Simulation summary

Q: What does r2SCAN give for Ni2AuAl3 [P4/mmm]?
A: The DOS(E<sub>F</sub>) (with SOC) is 0.30 per eV per atom.

Q: What does r2SCAN give for ScHf<sub>3</sub>Sn<sub>2</sub>C<sub>2</sub> (scandium hafnium tin carbide) [#156]?
A: The DOS(E<sub>F</sub>) (with SOC) is 0.33 per eV per atom.

Q: What does r2SCAN give for intermetallic ScIrAu<sub>2</sub> [#123]?
A: The DOS(E<sub>F</sub>) (with SOC) is 0.16 per eV per atom.

Q: What does r2SCAN+rVV10 give for BaAg<sub>2</sub>BiP (barium silver bismuth phosphide) [#129]?
A: The DOS(E<sub>F</sub>) (with SOC) is 0.26 per eV per atom.

Task: estimate the r2SCAN result for AmPdH<sub>3</sub> (americium palladium hydride) [#221].
Answer: DOS(E<sub>F</sub>) (with SOC) 0.74 per eV per atom

Q: What does r2SCAN give for Mg14NbSn [Amm2]?
A: The DOS(E<sub>F</sub>) (with SOC) is 0.39 per eV per atom.

Q: What does r2SCAN give for intermetallic TaPt<sub>2</sub> [#139]?
A: The DOS(E<sub>F</sub>) (with SOC) is 0.40 per eV per atom and the cohesive energy E<sub>c</sub> including the spin-orbit interaction is 6.73 eV per atom.

Task: estimate the r2SCAN result for Ti<sub>6</sub>CoTe<sub>2</sub> (titanium cobalt telluride) [#189].
Answer: DOS(E<sub>F</sub>) (with SOC) 0.77 per eV per atom

Q: What does r2SCAN give for Zr4V3WFe4 [Amm2]?
A: The DOS(E<sub>F</sub>) (with SOC) is 0.73 per eV per atom and the cohesive energy E<sub>c</sub> including the spin-orbit interaction is 5.29 eV per atom.

Task: estimate the r2SCAN result for intermetallic HfTa<sub>3</sub>V<sub>8</sub> [#156].
Answer: DOS(E<sub>F</sub>) (with SOC) 1.15 per eV per atom and cohesive energy E<sub>c</sub> including the spin-orbit interaction 5.56 eV per atom

Q: What does r2SCAN give for intermetallic Ta<sub>2</sub>MoZn [#123]?
A: The DOS(E<sub>F</sub>) (with SOC) is 0.29 per eV per atom.

Q: What does r2SCAN give for intermetallic Ba<sub>4</sub>AlSn<sub>3</sub> [#25]?
A: The DOS(E<sub>F</sub>) (with SOC) is 0.40 per eV per atom.

Q: What does r2SCAN give for Ba4IrGa [C2/c]?
A: The DOS(E<sub>F</sub>) (with SOC) is 0.43 per eV per atom.

Task: estimate the r2SCAN result for Zr<sub>6</sub>NiTe<sub>2</sub> (zirconium nickel telluride) [#189].
Answer: DOS(E<sub>F</sub>) (with SOC) 0.50 per eV per atom

Task: estimate the r2SCAN+rVV10 result for La₄SiSbTe₂ [#10].
Answer: DOS(E<sub>F</sub>) (with SOC) 0.30 per eV per atom

Q: What does r2SCAN give for intermetallic V<sub>4</sub>W<sub>3</sub>Cr<sub>2</sub> [#12]?
A: The DOS(E<sub>F</sub>) (with SOC) is 0.73 per eV per atom and the cohesive energy E<sub>c</sub> including the spin-orbit interaction is 5.36 eV per atom.

Q: What does r2SCAN+rVV10 give for InHf<sub>4</sub>Te<sub>8</sub> (indium hafnium telluride) [#166]?
A: The DOS(E<sub>F</sub>) (with SOC) is 0.35 per eV per atom.

Task: estimate the r2SCAN result for intermetallic CrNi<sub>14</sub>Ir [#38].
Answer: DOS(E<sub>F</sub>) (with SOC) 1.09 per eV per atom and cohesive energy E<sub>c</sub> including the spin-orbit interaction 4.59 eV per atom

Task: estimate the r2SCAN+rVV10 result for Mn<sub>3</sub>S<sub>8</sub>Te [#166].
Answer: DOS(E<sub>F</sub>) (with SOC) 0.23 per eV per atom

Task: estimate the r2SCAN+rVV10 result for RhAuBi3 [P21/c].
Answer: DOS(E<sub>F</sub>) (with SOC) 0.50 per eV per atom

Task: estimate the r2SCAN+rVV10 result for Ca<sub>5</sub>Bi<sub>3</sub>O (calcium bismuth oxide) [#140].
Answer: DOS(E<sub>F</sub>) (with SOC) 0.29 per eV per atom

Q: What does r2SCAN give for Y<sub>2</sub>SnSi<sub>2</sub> (yttrium tin silicide) [#127]?
A: The DOS(E<sub>F</sub>) (with SOC) is 0.41 per eV per atom.

Task: estimate the r2SCAN result for intermetallic Ca<sub>3</sub>AgAu<sub>3</sub> [#44].
Answer: DOS(E<sub>F</sub>) (with SOC) 0.44 per eV per atom

Q: What does r2SCAN give for Au<sub>4</sub>In<sub>3</sub>Si (gold indium silicide) [#25]?
A: The DOS(E<sub>F</sub>) (with SOC) is 0.28 per eV per atom.